At the DFT-PBE level, a neutral N-site vacancy in WC-type niobium(III) nitride (P-6m2, #187) (54-atom cell) shows a mean radial displacement of the defect's first coordination shell (positive outward) of 0.015 angstrom and a displacement d_max of the most displaced host atom of 0.018 angstrom.
According to DFT (LDA), a (100) slab of K2Au3 (about 7 Å thick, with Ag for the outermost Au) (remark: doubtful) has a density of states within about 0.2 eV of the Fermi energy of 0.297 states/eV per atom.
At the DFT-PBEsol level, the (001) surface of Co2Ni3 (Immm) (18.4 Å film) shows a mean nearest-neighbour distance of 2.401 angstrom, a film thickness measured between the outermost atomic centers of 16.93 angstrom and a minimum distance between any two atoms of 2.353 angstrom.
At the PET-MAD-S 1.6 (machine-learned potential) level, Al7InGa2As4Sb6 (Pm, #6) shows a longitudinal sound velocity vl (polycrystalline) of 4.643 km/s, an isotropic aggregate VS of 2.618 km/s and a ΘD (elastic) of 288.2 K.